First-principles data

HfGaSi [Cmcm, No. 63]
functional: r²SCAN
intraband plasma frequency: 5.12 eV
v_F,rms: 6.86 ×10⁵ m/s
ρλ: 14.0 ×10⁻¹⁶ Ω m²
ω_p,min: 4.16 eV
largest intraband plasma frequency: 5.57 eV
resistivity–mean free path product along the best axis: 11.6 ×10⁻¹⁶ Ω m²

Sc2ZrPdCu2Al3 [Amm2, No. 38]
functional: r²SCAN
intraband plasma frequency: 3.41 eV
v_F,rms: 3.41 ×10⁵ m/s
ρλ: 15.4 ×10⁻¹⁶ Ω m²
ω_p,min: 3.10 eV
largest intraband plasma frequency: 3.85 eV
resistivity–mean free path product along the best axis: 11.7 ×10⁻¹⁶ Ω m²

Bi3Se4 [R-3m, No. 166]
functional: r2SCAN+rVV10
intraband plasma frequency: 3.10 eV
v_F,rms: 5.40 ×10⁵ m/s
ρλ: 30.4 ×10⁻¹⁶ Ω m²
ω_p,min: 1.83 eV
largest intraband plasma frequency: 3.57 eV
resistivity–mean free path product along the best axis: 24.7 ×10⁻¹⁶ Ω m²

ZrAl2Si [I-4m2, No. 119]
functional: r²SCAN
intraband plasma frequency: 2.73 eV
v_F,rms: 4.71 ×10⁵ m/s
ρλ: 34.3 ×10⁻¹⁶ Ω m²
ω_p,min: 2.13 eV
largest intraband plasma frequency: 2.98 eV
resistivity–mean free path product along the best axis: 30.5 ×10⁻¹⁶ Ω m²

Mg2Ni3Ir [P63/mmc, No. 194]
functional: r²SCAN
intraband plasma frequency: 3.31 eV
v_F,rms: 3.51 ×10⁵ m/s
ρλ: 18.0 ×10⁻¹⁶ Ω m²
ω_p,min: 2.21 eV
largest intraband plasma frequency: 3.74 eV
resistivity–mean free path product along the best axis: 14.2 ×10⁻¹⁶ Ω m²

Nb6RuIr [Pm-3, No. 200]
functional: r²SCAN
intraband plasma frequency: 4.71 eV
v_F,rms: 5.36 ×10⁵ m/s
ρλ: 12.5 ×10⁻¹⁶ Ω m²

BaRuIrP2 [I-4m2]
functional: r²SCAN
intraband plasma frequency: 3.48 eV
v_F,rms: 5.30 ×10⁵ m/s
ρλ: 23.1 ×10⁻¹⁶ Ω m²
ω_p,min: 2.10 eV
largest intraband plasma frequency: 3.99 eV
resistivity–mean free path product along the best axis: 17.7 ×10⁻¹⁶ Ω m²

AuInAs2 [P2/m]
functional: r²SCAN
intraband plasma frequency: 5.60 eV
v_F,rms: 8.50 ×10⁵ m/s
ρλ: 14.5 ×10⁻¹⁶ Ω m²
ω_p,min: 3.92 eV
largest intraband plasma frequency: 6.59 eV
resistivity–mean free path product along the best axis: 11.1 ×10⁻¹⁶ Ω m²

In2Bi3 [P1, No. 1]
functional: r2SCAN+rVV10
intraband plasma frequency: 3.93 eV
v_F,rms: 6.25 ×10⁵ m/s
ρλ: 21.5 ×10⁻¹⁶ Ω m²
ω_p,min: 3.53 eV
largest intraband plasma frequency: 4.50 eV
resistivity–mean free path product along the best axis: 17.3 ×10⁻¹⁶ Ω m²

PtZnIn [P-62m]
functional: r²SCAN
intraband plasma frequency: 5.35 eV
v_F,rms: 8.43 ×10⁵ m/s
ρλ: 15.2 ×10⁻¹⁶ Ω m²
ω_p,min: 5.23 eV
largest intraband plasma frequency: 5.59 eV
resistivity–mean free path product along the best axis: 14.8 ×10⁻¹⁶ Ω m²

Ta2VPt [Ama2, No. 40]
functional: r²SCAN
intraband plasma frequency: 2.53 eV
v_F,rms: 2.14 ×10⁵ m/s
ρλ: 19.2 ×10⁻¹⁶ Ω m²
ω_p,min: 2.21 eV
largest intraband plasma frequency: 2.71 eV
resistivity–mean free path product along the best axis: 17.5 ×10⁻¹⁶ Ω m²

ZnGa4Al5 [Pmmm]
functional: r²SCAN
intraband plasma frequency: 11.49 eV
v_F,rms: 15.1 ×10⁵ m/s
ρλ: 6.00 ×10⁻¹⁶ Ω m²
ω_p,min: 11.43 eV
largest intraband plasma frequency: 11.52 eV
resistivity–mean free path product along the best axis: 5.93 ×10⁻¹⁶ Ω m²